Computed values

Compound & Symmetry & Case & Functional & Remark & Electron affinity (EA) [eV] \\
\hline
trigonal tricalcium dinitride (Ca$_{3}$N$_{2}$) & P$\bar{3}$m1, #164 & (10$\bar{1}$1) surface plane, 14.8 Å thick film & PBEsol & - & 1.5 \\
CoO$_{8}$Cl$_{2}$ & - & S$_{Cl}$ defect in a sheet, substituted fraction x = 1/6 & r2SCAN+rVV10 & doubtful & 7.6 \\
SrMg2Sn2 & P4/nmm & (100) surface, 7.1 Å film & r2SCAN & - & 2.9 \\
monoclinic InRhBr$_{6}$ & C2, #5 & two-dimensional structure, 2-layer-thick film & r2SCAN+rVV10 & - & 4.8 \\
orthorhombic SrHOI & Pnma, #62 & (010) surface plane, 8.4 Å thick film & PBEsol+D3(BJ) & - & 1.0 \\
tetragonal nickel tantalate (NiTa$_{2}$O$_{6}$) & P4$_{2}$/mnm, #136 & (001) surface plane, 4.5 Å thick film & HSEsol & - & 6.5 \\
trigonal InAlAs$_{2}$ & P3m1, #156 & (11$\bar{2}$0) surface plane, 16.6 Å thick film & r2SCAN & - & 3.8 \\
orthorhombic BaCdS$_{2}$ & Pnma, #62 & (001) surface plane, 13.8 Å thick film & r2SCAN & - & 3.6 \\
tetragonal lithium hexafluoroplatinate(IV) (Li$_{2}$PtF$_{6}$) & P4$_{2}$/mnm, #136 & (100) surface plane, 9.3 Å thick film & HSE06 & - & 7.9 \\
CdO & P63/m & (10-10) surface, 19.7 Å film & r2SCAN & - & 4.6 \\
monoclinic B$_{3}$PAsSb & Cm, #8 & (010) surface plane, 8.5 Å thick film & LDA & - & 5.1 \\
orthorhombic BaSrSi & Pnma, #62 & (100) surface plane, 4.2 Å thick film & BLYP & - & 1.9 \\